Formula  Symmetry  Case  Theory  Remark  Result
reaction of the F⁻ anion with Ge(SiH₃)₂F–SiH₃ (model compound for SiGe) that cleaves the Ge–Si linkage in water  -  direct mechanism with no adduct intermediate, 3 additional explicit waters, etchant concentration 1 mol/L  PBE0-D3(BJ)/SMD//B3LYP-D4  this method missed its lab check; the change with temperature is unreliable; ωB97M-V's barriers for Ge and SiGe are far above those from measured etch rates  log10 of the Eyring rate constant per bond (s⁻¹) at 80 °C and 1 M etchant -11.2
FeSi-type RuSi  P213  F on Si's site  DFT-HSE06  an unsure finite-size correction; spin-orbit coupling matters here, and is left out; this method missed its lab check  (+/-) transition level above the valence band 0.30 eV; (+/-) transition level below the conduction band 0.46 eV
S substituting for Ti at the coincidence interface of C54 TiSi2(001) with Ta-terminated WC-type TaN(0001)  -  1 solute per 1.38 nm², 7:19 surface-cell coincidence, twist 4.2°, TaN strain -1.2% and -1.8%, axes set so that a < b < c  DFT-r2SCAN  not checked against measurements; an idealized interface, with no sites tried inside the TaN; the host has moments that may be an artifact; the conductor would break within itself first  surface segregation energy of a substitutional solute from bulk TiSi₂ onto the TiSi₂ fracture surface (< 0 when bound) -5.37 eV
single Cu adatom on Ge(100)-(2×1):H (1 H per Ge dimer atom)  -  -  HSE06//r2SCAN+rVV10  the same calculation in r2SCAN+rVV10 missed its lab check on barriers; the adatom is metastable, as it's lower once it enters or rearranges the surface  adatom migration barrier for hopping in the most favorable direction 0.074 eV; adatom migration barrier for hopping in the second most favorable direction 0.216 eV
Al-terminated γ-TiAl(110) with one Ti atom replaced by Mo at a depth of 4.2 Å  -  (hkl) based on the 4-atom cell  RPBE on rescaled rev-vdW-DF2 geometries  the same calculation in rev-vdW-DF2 missed its lab check on pure metals  substitution energy of Mo for Ti relative to bulk Mo and bulk Ti 0.29 eV
one gallium atom on an unsupported, defect-free hexagonal bilayer of SiO₂  -  -  r2SCAN+rVV10  this method missed its lab check  E_ads at the most favorable site, referenced to the isolated atom, positive for binding 0.23 eV; E_TS − E_free atom for penetration through the sheet 0.52 eV; energy of the Ga atom at its global minimum site, bulk Ga as reference 2.80 eV; transition-state energy of through-layer migration, bulk gallium as reference 3.55 eV
adsorbate-free Rh(111)  -  surface Rh atom (bonded to 9 Rh, and to Ta of the adsorbate; 0.1 Å below the adsorbate-free surface's top heavy atom) beside intact adsorbed TaCl5, at a coverage of 1.01/nm²  PBEsol ΔSCF on r2SCAN+rVV10 geometries  its lab check passed, but had no case like this  rhodium 3d5/2 electron binding energy below the Fermi level after calibration against a single experimental peak 306.97 eV; Rh 3d5/2 relative binding energy (substrate line set to zero) -0.25 eV
aqueous reaction with reactants H₂O and GeH₂(OH)(GeH₃) and products GeH₄ and GeH₂(OH)₂  -  un-ionized molecules at 1 M in pure water, without explicit solvation  ωB97M-V/SMD//B3LYP-D4  checked against only a few measurements  ΔG at 25 °C -19.7 kJ mol⁻¹; Δ_rE (electronic) -4.1 kJ mol⁻¹
protolytic cleavage of a ligand from WF₆ by (CH₃)₂NNH₂ yielding W(CH₃N(CH₃)NH)F₅ and HF in the gas phase  -  -  ωB97M-V//ωB97X-D3(BJ)  -  κ_Eck at 100 °C for the highest-lying TS 1.6; κ_Eck at 200 °C for the highest-lying TS 1.3; κ_Eck at 300 °C for the highest-lying TS 1.2; κ_Eck at 400 °C for the highest-lying TS 1.2
Hf(NMe2)4 adsorbed on Mo(110), with half a layer of O in threefold hollows (2×1)  -  undissociated, 0.89 molecules/nm²  rev-vdW-DF2  partly dissociated, with a bond stretched by over 18%; at best metastable, as a reacted form is lower in r2SCAN+rVV10  minimum Hf-O distance between adsorbate Hf and surface O 2.20 Å
the transition state of the gas-phase reaction HfCpCl3 + cyclo[OSiH2OSiH2OSiH2] → Hf(OSiH2OSiH2OSiH2(cyclo[CHCHCHCHCH]))Cl3  -  singlet path; second reactant: a molecular model of a siloxane ring of three Si; surface modeled: silica  ωB97X-D3(BJ)  -  absolute value of the imaginary frequency 123 cm⁻¹; length of the additional C-Si bond between the two reactants 2.44 Å; C-Si MBO (additional reactant–reactant bond) 0.24; overall charge on the first reactant's atoms by Hirshfeld (stockholder) partitioning 0.14 e
reaction IrCp(CO)* → Ir(CO)* + (Cp)* on Ir(211)  -  -  rev-vdW-DF2  this method puts whole depositions too far uphill  reaction energy for separately adsorbed reactants and products -0.41 eV
In-doped 4H-SiC (P6₃mc, 3.0×10²¹ cm⁻³, 6.25% of C sites substituted)  -  neutral dopant in a periodic supercell, hexagonal site with 4 Si neighbors, undoped r2SCAN lattice parameters, 3m site symmetry, without SOC  TASK on r2SCAN geometries  not checked against measurements; another form is close in energy, and other methods may prefer it  computed mean energy of the second-lowest majority-spin impurity band in the gap (above the valence band edge) 1.81 eV; computed bottom of the second-lowest majority-spin impurity band in the gap (above the valence band edge) 1.38 eV; computed top of the second-lowest majority-spin impurity band in the gap (above the valence band edge) 2.14 eV; filling of the second-lowest majority-spin impurity band in the gap 100 %; share on In of the second-lowest majority-spin impurity band in the gap 32 %; fraction of the second-lowest majority-spin in-gap impurity band localized on the neighbors of In 25 %
the reaction Ni(CH3CH(CH3)NCHCHNC(CH3)CH3)(iPr-dad)* → Ni(iPr-dad)* + CH3CH(CH3)NCHCHNC(CH3)CH3* on Al/Ni-terminated NiAl(110)  -  iPr-dad: 1,4-diisopropyl-1,4-diazabutadiene  optB88-vdW//rev-vdW-DF2  this method puts whole depositions too far uphill  reaction energy for separately adsorbed reactants and products -0.35 eV
rock-salt CTa  -  boron on the carbon site (BC)  DFT-PBEsol  not checked against measurements  isotropic elastic dipole (positive for lattice expansion) 3.7 eV
gas-phase dissociative electron attachment e⁻ + InMe2(CH2Ph) → InMe2 + CH2Ph⁻  -  -  PBE0-D3(BJ)//ωB97X-D3(BJ)  not checked against measurements  thermochemical threshold E_th(0 K) 1.32 eV
reaction Pt(CH3)2(cod)(g) + SiH4(g) → PtSi(s) + 5 C2H2(g) + 6 H2(g)  -  cod: 1,5-cyclooctadiene  rev-vdW-DF2  this method missed its lab check, putting depositions too far uphill  electronic energy of reaction 11.10 eV; reaction free energy at 200 °C with each gas at 1 bar 3.55 eV; reaction free energy at 300 °C with each gas at 1 bar 2.25 eV; reaction free energy at 400 °C with each gas at 1 bar 0.93 eV
C in place of one Ti atom 4.5 Å below the Ti(0001) surface  -  C relaxes off the site  rev-vdW-DF2  magnetic, but relaxed without spin; metastable, as a structure with a displaced host atom lies over 1 eV lower  C height above the topmost atoms of the clean surface -5.60 Å; Δr(C) relative to the lattice site 1.94 Å; C–Ti nearest-neighbour distance 2.05 Å; C Bader charge -1.80 e; Δr_max (host atoms) 0.14 Å
bare Si(100) slab with p(2×2) dimer buckling  -  surface Si atom (bonded to 3 Si, and to O of the adsorbate; 0.5 Å below the adsorbate-free surface's top heavy atom) beside intact adsorbed EtOH, at a coverage of 0.85/nm²  HSE06 ΔSCF on r2SCAN+rVV10 geometries  -  Si 2p3/2 XPS peak position on a binding-energy scale zeroed at the adsorbate-free surface's vacuum level and calibrated with one measured line 105.29 eV; Si 2p3/2 relative binding energy (substrate line set to zero) 1.00 eV
Y-doped wurtzite Al₀.₇₅Sc₀.₂₅N with Y on 12.5% of cation sites  -  stress-free, single Al₃₀Sc₁₂Y₆N₄₈ special quasirandom structure, lowest-barrier path found without constraints for polarization reversal in 48 formula units  DFT (LDA)  not checked against measurements  barrier height for polarization switching 50.7 meV per formula unit
hydrogenated amorphous silicon carbide (SiC:H) with 42% H (modelled as Si40C44H60)  -  reaction Si-Si + NH3 → Si-NH2 + H-Si of one molecule with one Si-Si bond, at one 2.31 Å bond picked as typical, with the attacked Si bonded to 1 H, 2 C and 1 Si, and the leaving Si to 2 C and 2 Si at angles of 103°, 113° and 114° to the bond  r2SCAN+rVV10  this method missed its lab check on reaction energies; the glass is a bond-switching model  overall reaction energy from the free gas molecule and guest-free glass to the product (negative if downhill) 0.93 eV
gas-phase dissociative electron attachment e⁻ + AsH(tBu) → AsH⁻ + tBu  -  -  ωB97M-V//ωB97X-D3(BJ)  not checked against measurements  thermochemical threshold E_th(0 K) 1.17 eV
reaction Ti(C6H6)2(g) + 3 AlH3(N(CH3)3)(g) → Al3Ti(s) + C6H6(g) + 3 N(CH3)3(g) + 9/4 C2H4(g) + 3/2 CH4(g)  -  -  CCSD(T) with measured sublimation enthalpies and rev-vdW-DF2's formation energy of the solid  -  reaction enthalpy at 298 K -1.93 eV
gas-phase dissociation SiMe2(NiPr2)⁺ → SiMe2⁺ + NiPr2  -  -  ωB97M-V//ωB97X-D3(BJ)  not checked against measurements  ΔE_diss(0 K) 5.32 eV
Y-doped wurtzite AlN with Y on 8.33% of cation sites  -  (0001)-oriented film at +3% biaxial strain, single Al₄₄Y₄N₄₈ special quasirandom structure  DFT-PBEsol  the same calculation in r2SCAN+rVV10 missed its lab check  high-frequency relative permittivity ε_∞ perpendicular to c 4.93; high-frequency relative permittivity ε_∞ along c 5.12
clean ruthenium (0001) surface  -  reaction RuO4 → RuO3* + O* at a full inhibitor layer of acetylacetone (enol) (bound by Hacac → C5H7O2* + ½ H2; 2.5 per nm²), less one molecule per cell,, 1.57 nm² of surface per supercell  r2SCAN+rVV10  not checked against measurements; other bonds change too  E(adsorbed products) − E(separated reactants) -6.22 eV
gaseous InMe3(SMe2)  -  -  PBE0-D3(BJ)  -  r(In-C) between the central atom and the ligand 2.178 Å; r(In-S) between the central atom and the ligand 2.789 Å; intrinsic atomic orbital (IAO) charge of the central In atom 0.85 e; q(In) of the central atom from Bader analysis 1.24 e
bond scission of adsorbed CH₂CCHC that gives CHCCHC* and H* on cobalt (0001)  -  -  harmonic transition-state theory on optB88-vdW//rev-vdW-DF2  the same calculation in rev-vdW-DF2 missed its lab check on barriers  log10 of the forward rate coefficient in s⁻¹ at 200 °C 8.5; log10 of the forward rate coefficient in s⁻¹ at 300 °C 9.3; log10 of the forward rate coefficient in s⁻¹ at 400 °C 9.9; log10 of the site-normalized backward rate constant in s⁻¹ at unit coverages, 300 °C 5.6
gas-phase reaction AuCl → Au + Cl  -  -  a collision-limit estimate on ωB97M-V//PBE0-D3(BJ)  not checked against measurements  log10(k∞,max/s⁻¹) at 200 °C -17.3; log10(k∞,max/s⁻¹) at 300 °C -11.7; log10(k∞,max/s⁻¹) at 400 °C -7.8
the gas-phase reaction WF6 + SiH3OH → W(OSiH3)F5 + HF  -  second reactant: a molecular model of a lone silanol, in its smallest model; surface modeled: silica  ωB97M-V//ωB97X-D3(BJ)  -  κ_Eck at 100 °C for the highest-lying TS 1.1; κ_Eck at 200 °C for the highest-lying TS 1.1; κ_Eck at 300 °C for the highest-lying TS 1; κ_Eck at 400 °C for the highest-lying TS 1
BSG (Si₃₀B₈O₇₂, B:Si = 4:15)  -  reaction Si-O + HF → Si-F + H-O of one molecule with one Si-O bond, attack at the Si of one SiO4 unit, 1.63 Å bond taken as typical, leaving O shared by 2 Si with a bridging angle of 126°  transition-state theory on r2SCAN+rVV10  not checked against measurements; the glass is a bond-switching model; the highest of 2 saddles; no tunnelling or back reaction  log₁₀ A (pre-exponential factor A in s⁻¹, with zero-point correction, 900 °C) 11.8
amorphous SiO2 with 4.1 OH per nm², carrying the product of O-H* + Ru(dmpd)2 → O-Ru(dmpd)* + Hdmpd  -  reaction Ru(dmpd)* + H2 → RuH* + Hdmpd, surface cell area 1.45 nm², p = 10 Pa  transition-state theory on r2SCAN+rVV10  not checked against measurements; a spin crossing wasn't calculated; one patch of a glass that a learned potential made; the precursor's own reaction is doubtful; the slab has a lower form  Arrhenius activation energy for reaction from the adsorbed state (250 °C) 0.33 eV; log10 of the first-order pre-exponential factor for reaction of the adsorbed species in s⁻¹ at 250 °C 13.2; log10 of the rate constant from the adsorbed state in s⁻¹ at 250 °C 10.0; base-10 logarithm of the reverse rate coefficient in s⁻¹ at 250 °C 12.3; log10 of the forward rate per site in s⁻¹ at 250 °C, ignoring the reverse reaction 4.4